Compound; Symmetry; Case; Functional; Remark; Result
chalcopyrite CuBSe2; I-42d; +1.5% biaxial strain in the (001) plane, other dimensions held; rVV10; -; "E_strained − E_unstrained 4.562 meV atom⁻¹; average in-plane stress (tensile positive) 2.712 GPa"
GaCaPO; P3m1; -; DFT-r2SCAN; without LO-TO splitting; highest optical phonon frequency at Γ 559 cm^-1
In2Al2As3Bi; Amm2; -; DFT-PBEsol; -; "min. optical phonon freq. at Γ (imag. as negative) 15.39 cm^-1; mean κ_lat (T = 300 K) 7.078 W m⁻¹ K⁻¹; κ_l,avg (300 K, no isotope scattering) 7.084 W m⁻¹ K⁻¹"
Ge2SiC; P-4m2; -; DFT (LDA); -; density of states within about 0.2 eV of the Fermi energy 0.065 states/eV per atom
Pd6InCd2MgSi2; R3m; -; DFT-PBEsol; -; elastic Debye temperature θ_D 300.4 K
ReNCl4; I4; -; HISS; -; calculated band gap 2.4 eV
InGa2Al2P5; I-4m2; -; DFT-HSE06; -; "mass density 3.586 g/cm3; nearest-neighbor distance averaged over all atoms 2.391 Å; a-axis lattice constant 3.926 Å; lattice constant c 27.83 Å; mean distance between the phosphorus site and the 4 closest atoms 2.407 Å"
SnMnCa; P4/nmm; -; DFT-HSE06; not the ground state; min. optical phonon freq. at Γ (imag. as negative) 84.39 cm^-1
Bi2OS2; P4/nmm; +6.75% shear strain between [001] and [100]; r2SCAN+D3(BJ); -; min. optical phonon freq. at Γ (imag. as negative) 22.95 cm^-1
MgCdZn2O4; Pmm2; -; rVV10; doubtful; directional harmonic mean hole mass ⟨1/m_h*⟩⁻¹ 0.502 m_0
ZnAuHfSc; P4mm; -; DFT-r2SCAN; -; "direction-averaged Drude plasma frequency 3.609 eV; basal-plane Drude plasma energy ħω_p 3.849 eV; ω_p ∥ c 3.073 eV; ⟨ρλ⟩ (orientational average) 13.81 10⁻¹⁶ Ω m²; basal-plane resistivity scaling figure of merit (ρ_0λ) 12.43 10⁻¹⁶ Ω m²; (ρλ)_c 17.75 10⁻¹⁶ Ω m²"
Al3CuRh2; P3m1; -; DFT-PBEsol; -; volume per atom 14 Å³/atom
Al2Ga2N3As; P3m1; at 10 GPa; DFT-PBEsol; -; volume per atom 12 Å³/atom
Pd2Ca; Imma; -; DFT-PBEsol; -; density of states within about 0.2 eV of the Fermi energy 0.562 states/eV per atom
SnCdNa2S4; I-4; +2.25% shear strain between [110] and [001]; HISS; -; calculated band gap 3.5 eV
GaInRbCsO4; I-4; -; AM05; -; electron effective mass m* 0.35 m_0